## a-In–Ga–Zn–O with cation ratio In:Ga:Zn = 3:2:1, O atom (bonded to 2 In and 1 Ga at 1.90 to 2.20 Å), no defects, quench #7
LAK on r2SCAN geometries results
remark: such values missed their lab check; a learned potential made the glass; the sign means little, as η is near 1
¹⁷O quadrupole coupling constant (C_Q): 4.78 MHz

## a-In–Ga–Zn–O with cation ratio In:Ga:Zn = 1:4:1, O atom (bonded to 3 Ga; 2.69 Å from the defect) at an O vacancy (charge +2; the missing O was bonded to 1 In, 1 Ga and 1 Zn; nearest metals Ga at 2.4 Å, Zn at 2.6 Å, In at 2.6 Å, Ga at 2.8 Å and Ga at 2.9 Å)
LAK on r2SCAN geometries results
remark: such values missed their lab check; a learned potential made the glass
¹⁷O quadrupole coupling constant (C_Q): 6.49 MHz

## amorphous In-Ga oxide (In:Ga = 1:5), O atom (bonded to 3 Ga; 2.59 Å from the defect) at an O vacancy with one H 2.2 Å away (charge -1; as H on metal; the missing O was bonded to 3 Ga; the metals nearest to the vacant site are Ga at 1.5 Å, Ga at 1.6 Å, Ga at 2.2 Å, In at 3.2 Å and Ga at 3.4 Å)
LAK on r2SCAN geometries results
remark: such values missed their lab check; a learned potential made the glass; metals trap two of the electrons, and in HSE06 such forms are almost never as stable as charge +1
¹⁷O quadrupole coupling constant (C_Q): 5.82 MHz

## amorphous In-Ga-Zn oxide (In:Ga:Zn = 2:1:3), O atom (bonded to 2 In and 1 Zn; 2.92 Å from the defect) at interstitial H (charge -1; as a hydroxyl; nearest metals Zn at 2.6 Å, Zn at 2.6 Å, In at 2.6 Å, In at 2.8 Å and In at 2.8 Å)
LAK on r2SCAN geometries results
remark: such values missed their lab check; a learned potential made the glass; it may ionize in a larger cell; metals trap two of the electrons, and in HSE06 such forms are almost never as stable as charge +1; includes a lasting rearrangement of the glass
¹⁷O quadrupole coupling constant (C_Q): 4.65 MHz

## low-density a-InGaZnO4 (ρ = 5.24 g/cm³), O atom (bonded to 2 In and 1 Ga; 3.58 Å from the defect) at interstitial H (charge +1; as a hydroxyl; nearest metals Ga at 2.4 Å, In at 2.6 Å, Zn at 2.7 Å, Ga at 2.9 Å and Zn at 3.4 Å)
r²SCAN results
remark: such values missed their lab check; a learned potential made the glass
¹⁷O quadrupole coupling constant (C_Q): 5.54 MHz
EFG asymmetry parameter η: 0.59

## amorphous In-Zn mixed oxide with a molar In-to-Zn ratio of 1:1, O atom (bonded to 2 In and 2 Zn; 3.31 Å from the defect) at an O vacancy (charge +2; the missing O was bonded to 4 In; nearest metals In at 2.6 Å, In at 2.7 Å, In at 2.7 Å, In at 2.8 Å and Zn at 3.4 Å)
r²SCAN results
remark: such values missed their lab check; a learned potential made the glass; includes a lasting rearrangement of the glass
¹⁷O quadrupole coupling constant (C_Q): 0.96 MHz
EFG asymmetry parameter η: 0.66

## amorphous Ga-Zn mixed oxide with a molar Ga-to-Zn ratio of 2:1, O atom (bonded to 2 Ga and 1 Zn; to 3 Ga and 1 Zn without the defect; 2.04 Å from the defect) at an O vacancy (charge +2; the missing O was bonded to 2 Ga and 1 Zn; nearest metals Zn at 1.7 Å, Ga at 2.2 Å, Ga at 2.6 Å, Ga at 3.1 Å and Zn at 3.1 Å)
LAK on r2SCAN geometries results
remark: such values missed their lab check; a learned potential made the glass; includes a lasting rearrangement of the glass; the sign means little, as η is near 1
¹⁷O quadrupole coupling constant (C_Q): 3.55 MHz

## amorphous In-Zn mixed oxide with a molar In-to-Zn ratio of 2:1, O atom (bonded to 2 In and 2 Zn; 3.61 Å from the defect) at an O vacancy with one H 3.3 Å away (charge -1; as H on metal; the missing O was bonded to 3 In and 1 Zn; the metals nearest to the vacant site are In at 1.8 Å, In at 1.9 Å, In at 2.0 Å, In at 3.4 Å and In at 3.5 Å)
HSE06 on r2SCAN geometries results
remark: such values missed their lab check; a learned potential made the glass; metals trap two of the electrons, and in HSE06 such forms are almost never as stable as charge +1
¹⁷O quadrupole coupling constant (C_Q): -4.89 MHz

## amorphous Ga-Zn mixed oxide with a molar Ga-to-Zn ratio of 5:1, O atom (bonded to 3 Ga; 2.91 Å from the defect) at an O vacancy (charge +2; the missing O was bonded to 3 Ga and 1 Zn; nearest metals Zn at 2.3 Å, Ga at 2.4 Å, Ga at 2.5 Å, Ga at 2.6 Å and Ga at 3.2 Å)
r²SCAN results
remark: such values missed their lab check; a learned potential made the glass; includes a lasting rearrangement of the glass
¹⁷O quadrupole coupling constant (C_Q): 4.16 MHz
EFG asymmetry parameter η: 0.70

## amorphous In-Zn mixed oxide with a molar In-to-Zn ratio of 5:1, O atom (bonded to 3 In; to 4 In without the defect; 3.40 Å from the defect) at interstitial H (charge -1; as a hydroxyl; nearest metals In at 2.5 Å, In at 2.5 Å, In at 2.6 Å, In at 2.9 Å and In at 2.9 Å)
LAK on r2SCAN geometries results
remark: such values missed their lab check; a learned potential made the glass; the structure isn't a minimum in HSE06; it may ionize in a larger cell; metals trap two of the electrons, and in HSE06 such forms are almost never as stable as charge +1; includes a lasting rearrangement of the glass
¹⁷O quadrupole coupling constant (C_Q): 3.89 MHz

## a-In–Ga–Zn–O with cation ratio In:Ga:Zn = 2:3:1, O atom (bonded to 1 In, 1 Ga and 1 Zn; 3.98 Å from the defect) at interstitial H (charge +1; as a hydroxyl; nearest metals Zn at 2.3 Å, Ga at 2.6 Å, In at 2.6 Å, In at 2.7 Å and Ga at 2.9 Å)
r²SCAN results
remark: such values missed their lab check; a learned potential made the glass
¹⁷O quadrupole coupling constant (C_Q): 6.18 MHz
EFG asymmetry parameter η: 0.58

## amorphous Ga2O3 (a-Ga2O3), O atom (bonded to 3 Ga; 3.97 Å from the defect) at interstitial H (charge -1; as a hydroxyl; nearest metals Ga at 2.4 Å, Ga at 2.5 Å, Ga at 2.8 Å, Ga at 3.0 Å and Ga at 3.0 Å)
LAK on r2SCAN geometries results
remark: such values missed their lab check; a learned potential made the glass; metals trap two of the electrons; includes a lasting rearrangement of the glass
¹⁷O quadrupole coupling constant (C_Q): 5.56 MHz